First-principles data

## Mo substituted for Ti at the (113) twin boundary in TiSi2 (C54 structure), solute density 1.4 per nm², axis labels chosen so that a < b < c
RPBE results
remark: not checked against measurements; the solute's site lies off the boundary plane
segregation energy from the same sort of site in bulk TiSi2 (negative if bound) (most stable site): -0.05 eV